LAK on r²SCAN geometries gives an O atom (bonded to 2 Ga and 2 Zn at 1.89 to 2.50 Å) in a-InGaZnO (In:Ga:Zn = 1:3:6) (defect-free, melt-quenched sample 6) (remark: such values missed their lab check; a learned potential made the glass) an oxygen-17 quadrupolar coupling C_Q of -2.54 MHz.

HSE06 on r²SCAN geometries predicts that an O atom (bonded to 2 In and 2 Zn; 2.95 Å from the defect) at an O vacancy (charge +2; the missing O was bonded to 2 In and 2 Zn; nearest metals Zn at 2.0 Å, In at 2.4 Å, Zn at 2.6 Å, In at 2.9 Å and Zn at 3.3 Å) in amorphous In-Zn mixed oxide with a molar In-to-Zn ratio of 1:5 (remark: such values missed their lab check; a learned potential made the glass) has an oxygen-17 quadrupolar coupling C_Q of 1.97 MHz.